RuNiSi$_{2}$ in #99 | DFT (r2SCAN) | ΔE$_{f}$ -0.47 eV atom⁻¹
Ti3MoIr2 in Cmmm | MS2 (remark: doubtful: it includes the strain energy of another functional's geometry) | ΔE$_{f}$ -0.76 eV atom⁻¹
RbAgS in #187 | MS2 | ΔE$_{f}$ -0.63 eV atom⁻¹
Ga$_{6}$PAs$_{4}$Sb in #25 | OFR2 | ΔE$_{f}$ -0.35 eV atom⁻¹
VBiTe in #31 | DFT (r2SCAN) (remark: not the ground state) | ΔE$_{f}$ -0.22 eV atom⁻¹
CdAlSbSe in #160 | DFT-LDA | ΔE$_{f}$ -0.38 eV atom⁻¹
In$_{5}$P$_{2}$AsBi$_{2}$ in #160 | DFT (r2SCAN) | ΔE$_{f}$ -0.18 eV atom⁻¹
La2AuZn in Pm | DFT (PBEsol) | ΔE$_{f}$ -0.50 eV atom⁻¹